Computed values

Q: What does rVV10 give for C22F14 (P21/c) (-1% biaxial strain in the (010) plane)?
A: The hole mass (harmonic mean over directions) is 2.267 m_e, the energy relative to the unstrained cell is 0.224 meV/atom and the mean in-plane stress, positive in tension is -0.313 GPa.

Q: What does DFT (r2SCAN) give for tetragonal B5PAs2Sb2 (I-4m2)?
A: The density is 5.316 g/cm³, the mean distance to the nearest neighbour is 2.102 Å, the lattice constant a is 3.475 Å, the lattice constant c is 24.76 Å and the mean distance from the B site to its 4 nearest neighbours is 2.136 Å.

Q: What does PET-OMAD-S (machine-learned potential) give for cubic Cu4Al (P2_13) ((110) in-plane biaxial strain of +1%)?
A: The energy relative to the unstrained cell is 1.540 meV/atom and the mean in-plane stress, positive in tension is 2.037 GPa.

Q: What does PET-OMAD-S (machine-learned potential) give for PbZnSeTe (P3m1)?
A: The lowest optical phonon at the zone centre (negative if imaginary) is 20.48 cm⁻¹.

Q: What does DFT (r2SCAN) give for monoclinic YNaSn2S4 (P2/m)?
A: The energy of formation is -1.21 eV per atom.

Task: estimate the AK13 result for monoclinic Ga2SeS (P2/m) (-0.5% uniaxial strain parallel to [010]).
Answer: hole mass (harmonic mean over directions) 0.805 m_e

Task: estimate the DFT-PBEsol result for tetragonal CrCo3 (I4/mmm) ((001) in-plane biaxial strain of -1%) (remark: doubtful).
Answer: lattice constant a 3.413 Å, lattice constant c 6.954 Å, density 9.383 g/cm³, mean distance to the nearest neighbour 2.413 Å, shortest distance from Cr to its first shell of neighbours 2.413 Å and longest distance from Cr to its first shell of neighbours 2.436 Å

Q: What does DFT-PBEsol give for monoclinic Si3CSe8 (C2)?
A: The energy of formation is -0.05 eV per atom.

Q: What does GAM give for monoclinic Mg2Ta2O7 (C2/m) (-1.5% uniaxial strain parallel to [100])?
A: The hole mass (harmonic mean over directions) is 1.677 m_e, the median energy of the optical transitions is 8.465 eV, the energy relative to the unstrained cell is 1.239 meV/atom and the uniaxial stress, positive in tension is -1.844 GPa.

Q: What does PET-OMat-S (machine-learned potential) give for orthorhombic Fe3Pd3Mn2 (Pmmm) ((001) in-plane biaxial strain of +0.8%) (remark: not the ground state)?
A: The volume is 14.1 Å³ per atom.

Task: estimate the rSCAN result for HfCSi2O8 (P3).
Answer: hole mass (harmonic mean over directions) 2.522 m_e

Task: estimate the DFT (r2SCAN) result for tetragonal HfCdGa2 (P4/mmm).
Answer: volume 17.9 Å³ per atom

Task: estimate the HSE06+D3(BJ) result for SOF2 (P21/c) (at 1 GPa).
Answer: computed band gap 6.68 eV

Q: What does WC give for monoclinic PdPt4 (C2/m) (+1% uniaxial strain parallel to [010])?
A: The density of states within about 0.2 eV of the Fermi level is 1.875 states/eV per atom.

Task: estimate the BLYP result for rhombohedral Ga7N3As4 (R3m) (remark: doubtful: it includes the strain energy of another functional's geometry).
Answer: energy of formation -0.10 eV per atom

Q: What does WC give for tetragonal CuMoO4 (P4/nbm) (remark: doubtful: it includes the strain energy of another functional's geometry)?
A: The energy of formation is -1.29 eV per atom.
Experiment gives CuMoO4 (P-1) a formation enthalpy of -225 kcal/mol (298 K).